Within r²SCAN+U, RaMnO2Br (Cmcm) is found to have an electron density of states mass of 5.8 m_e, an effective density of conduction states at 300 K of 3.5e+20 per cm³, a distance to the next conduction band of its spin of 0.44 eV, a hole mass of 5.4 m_e, a hole density of states mass of 9.1 m_e and an effective density of valence states at 300 K of 6.9e+20 per cm³.

Within r2SCAN, K2PtF6 (P-3m1) is found to have an electron density of states mass of 13 m_e, an effective density of conduction states at 300 K of 1.1e+21 per cm³, a distance to the next conduction band of 0.11 eV, a hole mass of 8.1 m_e, a hole density of states mass of 19 m_e and an effective density of valence states at 300 K of 2e+21 per cm³.

Pr2ZnGeO6 (R-3) was studied in r2SCAN, where its electron density of states mass equals 0.52 m_e, its effective density of conduction states at 300 K equals 9.5e+18 per cm³, its distance to the next conduction band equals 0.65 eV, its hole mass equals 1.5 m_e, its hole density of states mass equals 9.0 m_e and its effective density of valence states at 300 K equals 6.8e+20 per cm³.

Within r2SCAN, Cs2Tl3AgF12 (R-3m) is found to have an electron density of states mass of 0.64 m_e, an effective density of conduction states at 300 K of 1.3e+19 per cm³, a distance to the next conduction band of 2.37 eV, a hole density of states mass of 25 m_e, an effective density of valence states at 300 K of 3.1e+21 per cm³ and a distance to the next valence band of 0.00 eV.

CrF3·2H2O (P21/c) was studied in r²SCAN+U+rVV10, where its electron density of states mass equals 7.9 m_e, its effective density of conduction states at 300 K equals 5.5e+20 per cm³, its distance to the next conduction band of its spin equals 0.01 eV, its hole mass equals 33 m_e, its hole density of states mass equals 16 m_e and its effective density of valence states at 300 K equals 1.6e+21 per cm³.

Within r2SCAN, Cu2C5NH4SCl (Pc) is found to have an electron density of states mass of 2.2 m_e, an effective density of conduction states at 300 K of 8.4e+19 per cm³, a distance to the next conduction band of 0.08 eV, a hole mass of 1.4 m_e, a hole density of states mass of 3.1 m_e and an effective density of valence states at 300 K of 1.4e+20 per cm³.

Within r2SCAN, Eu2ClF3 (P-4m2) is found to have an electron density of states mass of 0.31 m_e, an effective density of conduction states at 300 K of 4.4e+18 per cm³, a distance to the next conduction band of its spin of 0.58 eV, a distance to the conduction bottom of the other spin of 0.47 eV, a hole density of states mass of 41 m_e and an effective density of valence states at 300 K of 6.6e+21 per cm³.

Within r²SCAN+rVV10, C12H10N2O7S2Zn2 (P-1) is found to have an electron density of states mass of 9.3 m_e, an effective density of conduction states at 300 K of 7.1e+20 per cm³, a distance to the next conduction band of 0.12 eV, a hole mass of 16 m_e, a hole density of states mass of 9.5 m_e and an effective density of valence states at 300 K of 7.3e+20 per cm³.

Gd2OSe2 (Pnma) was studied in r2SCAN, where its electron density of states mass equals 1.1 m_e, its effective density of conduction states at 300 K equals 2.8e+19 per cm³, its distance to the next conduction band of its spin equals 0.19 eV, its hole mass equals 1.3 m_e, its hole density of states mass equals 1.3 m_e and its effective density of valence states at 300 K equals 3.6e+19 per cm³.

Within r2SCAN, La5InS8 (I-4) is found to have an electron density of states mass of 0.94 m_e, an effective density of conduction states at 300 K of 2.3e+19 per cm³, a distance to the next conduction band of 0.24 eV, a hole mass of 0.90 m_e, a hole density of states mass of 1.4 m_e and an effective density of valence states at 300 K of 4.1e+19 per cm³.

RbCu(SO4)2 (P-1) was studied in r2SCAN, where its electron density of states mass equals 18 m_e, its effective density of conduction states at 300 K equals 1.9e+21 per cm³, its hole mass equals 7.6 m_e, its hole density of states mass equals 12 m_e, its effective density of valence states at 300 K equals 1e+21 per cm³ and its distance to the next valence band equals 0.05 eV.

Within r²SCAN+rVV10, K5CuO2Se (P4/mmm) is found to have an electron density of states mass of 2.3 m_e, an effective density of conduction states at 300 K of 8.5e+19 per cm³, a distance to the next conduction band of 1.52 eV, a hole mass of 4.9 m_e, a hole density of states mass of 9.6 m_e and an effective density of valence states at 300 K of 7.5e+20 per cm³.

LiTl3U3S8 (R-3m) was studied in r²SCAN+rVV10, where its electron density of states mass equals 6.6 m_e, its effective density of conduction states at 300 K equals 4.2e+20 per cm³, its distance to the next conduction band of its spin equals 0.03 eV, its hole mass equals 5.4 m_e, its hole density of states mass equals 6.9 m_e and its effective density of valence states at 300 K equals 4.5e+20 per cm³.

Within r²SCAN+U, KBe3NiF9 (P-6c2) is found to have an electron density of states mass of 48 m_e, an effective density of conduction states at 300 K of 8.5e+21 per cm³, a distance to the next conduction band of its spin of 0.00 eV and a distance to the next valence band of its spin of 0.00 eV.

Pb2CrUO6 (C2/m) was studied in r²SCAN+U, where its electron density of states mass equals 0.36 m_e, its effective density of conduction states at 300 K equals 5.4e+18 per cm³, its distance to the next conduction band of its spin equals 0.64 eV, its hole mass equals 19 m_e, its hole density of states mass equals 11 m_e and its effective density of valence states at 300 K equals 9.7e+20 per cm³.

CaBiCrO5 (P21/c) was studied in r²SCAN+U, where its electron density of states mass equals 5.2 m_e, its effective density of conduction states at 300 K equals 3e+20 per cm³, its distance to the next conduction band of its spin equals 0.00 eV, its distance to the conduction bottom of the other spin equals 0.90 eV, its hole mass equals 10 m_e and its hole density of states mass equals 5.6 m_e.

Within r²SCAN+rVV10, 3R-NbS2 (R3m) is found to have an electron density of states mass of 3.9 m_e, an effective density of conduction states at 300 K of 1.9e+20 per cm³, a distance to the next conduction band of its spin of 0.10 eV, a hole mass of 2.5 m_e, a hole density of states mass of 2.5 m_e and an effective density of valence states at 300 K of 9.7e+19 per cm³.

Within r2SCAN, KHf(CO3)(PO4) (P21) is found to have an electron density of states mass of 10 m_e, an effective density of conduction states at 300 K of 8.3e+20 per cm³, a distance to the next conduction band of 0.00 eV, a hole density of states mass of 42 m_e, an effective density of valence states at 300 K of 6.7e+21 per cm³ and a distance to the next valence band of 0.00 eV.

Within r2SCAN, Pb(PF6)Br (P1) is found to have an electron density of states mass of 3.0 m_e, an effective density of conduction states at 300 K of 1.3e+20 per cm³, a distance to the next conduction band of 0.91 eV, a hole mass of 2.0 m_e, a hole density of states mass of 5.5 m_e and an effective density of valence states at 300 K of 3.3e+20 per cm³.

Mn2(BO3)F (Pnma) was studied in r²SCAN+U, where its electron density of states mass equals 0.47 m_e, its effective density of conduction states at 300 K equals 8.1e+18 per cm³, its distance to the next conduction band of its spin equals 1.20 eV, its hole mass equals 2.7 m_e, its hole density of states mass equals 6.0 m_e and its effective density of valence states at 300 K equals 3.7e+20 per cm³.

LiLa(CN2)2 (P21/m) was studied in r2SCAN, where its electron density of states mass equals 4.2 m_e, its effective density of conduction states at 300 K equals 2.2e+20 per cm³, its distance to the next conduction band equals 0.06 eV, its hole mass equals 1.3 m_e, its hole density of states mass equals 1.3 m_e and its effective density of valence states at 300 K equals 3.8e+19 per cm³.

Within r2SCAN, Rb4MgF6 (R-3c) is found to have an electron density of states mass of 0.55 m_e, an effective density of conduction states at 300 K of 1e+19 per cm³, a distance to the next conduction band of 1.29 eV, a hole mass of 21 m_e, a hole density of states mass of 19 m_e and an effective density of valence states at 300 K of 2.1e+21 per cm³.

CsKS3 (Cmc21) was studied in r²SCAN+rVV10, where its electron density of states mass equals 1.0 m_e, its effective density of conduction states at 300 K equals 2.7e+19 per cm³, its distance to the next conduction band equals 0.89 eV, its hole mass equals 5.1 m_e, its hole density of states mass equals 6.8 m_e and its effective density of valence states at 300 K equals 4.5e+20 per cm³.

Within r²SCAN+rVV10, UHCl6 (P-1) is found to have an electron density of states mass of 11 m_e, an effective density of conduction states at 300 K of 9.4e+20 per cm³, a distance to the next conduction band of its spin of 0.09 eV, a distance to the conduction bottom of the other spin of 0.34 eV, a hole density of states mass of 28 m_e and an effective density of valence states at 300 K of 3.8e+21 per cm³.